{"formula": "cleavage of iodine from surface-bound AlFI2, with AlFI and I both staying adsorbed, on Ni2Al3(10-11) terminated by aluminum", "xc": "harmonic transition-state theory on rev-vdW-DF2", "remark": "this method missed its lab check on barriers", "lg(k_fwd/s⁻¹) at 200 °C": 8.6, "lg(k_fwd/s⁻¹) at 300 °C": 9.2, "lg(k_fwd/s⁻¹) at 400 °C": 9.7, "log10 of the reverse rate constant in s⁻¹ at 300 °C, per site at unit coverages": 8.3, "log10 of the reaction probability per incident gas molecule at 300 °C": 0.0}